DFT results

## amorphous Ga2O3, Ga atom (bonded to 4 O; to 5 O without the defect; 2.47 Å from the defect) at an O vacancy (charge +2; the missing O was bonded to 4 Ga; nearest metals Ga at 2.1 Å, Ga at 2.2 Å, Ga at 2.3 Å, Ga at 2.5 Å and Ga at 3.4 Å)
r2SCAN results
remark: not checked against measurements; a learned potential made the glass; without the cell's charged background, about 0.2 eV higher per unit of positive charge; with the core hole its sign may differ
Ga 1s BE shift (initial state only) vs. mean Ga BE of the defect-free film: 0.10 eV
initial-state ΔBE(Ga 1s) vs. the same atom without the defect: 0.46 eV

## amorphous In-Zn oxide (In:Zn = 5:1), O atom (bonded to 3 In; 3.26 Å from the defect) at an O vacancy holding one H (charge +1; as H on metal; the missing O was bonded to 3 In; nearest metals In at 2.0 Å, In at 2.3 Å, In at 2.3 Å, Zn at 3.0 Å and In at 3.4 Å)
LAK on r2SCAN geometries results
remark: such values missed their lab check; a learned potential made the glass
nuclear quadrupole coupling constant C_Q of ¹⁷O: 4.22 MHz

## diffusion of the pair of substitutional Ru and a vacancy on Ti sites in bulk C54 TiSi2
r2SCAN results
remark: not checked against measurements
migration energy barrier: 4.21 eV

## non-crystalline In–Ga–Zn oxide with [In]:[Ga]:[Zn] = 10:1:1, In atom (neighbours O at 2.10, 2.18, 2.21, 2.25 and 2.43 Å; H at 1.83 Å; nearest metal Zn at 3.14 Å; 1.83 Å from the defect) at an O vacancy holding two H (charge 0; as two H on metals; the missing O was bonded to 2 Ga and 1 Zn; nearest metals Ga at 1.6 Å, Ga at 2.1 Å, Zn at 2.1 Å, Ga at 3.2 Å and In at 3.5 Å)
r2SCAN results
remark: such values missed their lab check, which had only other elements; a learned potential made the glass; includes a lasting rearrangement of the glass
C_Q (e²qQ/h) of ¹¹⁵In: 152 MHz
asymmetry η<sub>Q</sub> of the quadrupole coupling tensor: 0.64

## amorphous Ga-Zn mixed oxide with a molar Ga-to-Zn ratio of 2:1, O atom (neighbours Ga at 1.82 Å (which has 4 O), Zn at 1.87 Å (4 O), Zn at 1.93 Å (4 O)), defect-free, quenched sample 7, 1 eV broadening, energy scale calibrated to ZnO's measured peak
LAK with a full core hole on r2SCAN geometries results
remark: not checked against measurements; a learned potential made the glass
peak absorption cross section at the oxygen K edge (1st peak out of 2): 1.32 Mb
O K-edge XAS intensity at the top of peak 2 of 2 (as a cross section): 0.82 Mb

## bare anatase TiO2(101), C atom (bonded to H and 2 C, and to Ti of the surface; one of 2 alike) of intact adsorbed MgCp2, coverage 0.86 per nm²
r2SCAN on r2SCAN+rVV10 geometries results
remark: partly dissociated, with a bond stretched by over 18%
ground-state QTAIM charge of C: -0.22 e
final-state partial charge on C from Bader analysis, including the charge of the core hole: -1.27 e
ΔN<sub>Bader</sub> of the adsorbate (core-hole state minus ground state, overestimates charge transfer): 0.25

## one S atom on free-standing monolayer 1H-WS2 with one S vacancy in the upper face
rev-vdW-DF2 on r2SCAN+rVV10 geometries results
remark: barely checked against measurements
binding energy E<sub>b</sub> at the lowest-energy site (with respect to the isolated atom, positive for binding): 6.18 eV
energy of the most stable site referenced to the pristine-sheet adatom: -4.20 eV

## a shorted capacitor of wurtzite Al0.67Sc0.33N (0001) between Pt(111) electrodes, 8 cation planes thick, ordered alloy with zigzag chains of the rarer cation, fcc Pt strained to fit the film, abrupt single-domain model, with Ta in place of the metal of the electrode's first plane at its top interface
TASK on r2SCAN+rVV10 geometries results
remark: not checked against measurements; an electrode reconstructed
interface-averaged electron Schottky barrier in the up-polarized state minus that in the down-polarized state: 0.35 eV

## CoCl<sub>2</sub> adsorbed on the Si-terminated CoSi<sub>2</sub>(111) surface pre-covered by 10.8 H nm⁻², 1.12 nm² cell
rev-vdW-DF2 results
shortest adsorbate-to-substrate Co–Si bond distance: 2.28 Å
shortest bond from adsorbate Co to surface Co: 2.56 Å
shortest adsorbate-to-substrate Cl–Si bond distance: 2.21 Å
Co-Cl bond length of the adsorbed species: 2.43 Å

## OH-terminated α-cristobalite SiO<sub>2</sub>(101) with 4.9 OH nm⁻² as single silanols, reaction O-AlBr2* + H2O → O-AlBr(OH)* + HBr (co-reactant's ligand exchange; following O-H* + AlBr3 → O-AlBr2* + HBr; the grafted Al is bonded to one O and one OH of the surface), 1.63 nm² cell
r2SCAN+rVV10 results
remark: the saddle covers only part of the step
outward dipole moment of the cell at the transition state relative to the unreacted surface: 0.02 e Å

## amorphous Al<sub>2</sub>O<sub>3</sub> bearing 7.2 OH groups per square nanometer, N atom (in a molecule with no bond to the surface; bonded to 3 Si) of intact adsorbed trisilylamine, coverage 0.90 per nm²
HSE06 ΔSCF on r2SCAN+rVV10 geometries results
remark: not checked against measurements; one small patch, and a learned potential made the glass; the surface is metastable, as it has a lower form
shift in N 1s core ionisation energy relative to nitrogen attached to 3 Si in SiH<sub>3</sub>(NSi<sub>2</sub>H<sub>6</sub>) gas: -1.24 eV

## hydroxyl-terminated hexagonal La<sub>2</sub>O<sub>3</sub>(0001) with a surface OH density of 10.0 nm⁻², Cl atom (in Cl3Zr; bonded to Zr) of the adsorbed product of the step O-H* + ZrCl4 → O-ZrCl3* + HCl, coverage 0.83 per nm²
r2SCAN ΔSCF on r2SCAN+rVV10 geometries results
remark: its lab check passed, but had no case like this; one of several forms of this termination; the surface is metastable, as it has a lower form; the product may have lower forms; a little less sure, as it converged slowly
BE(Cl 2p3/2) relative to E<sub>vac</sub> of the surface prior to adsorption (single-line experimental calibration): 201.91 eV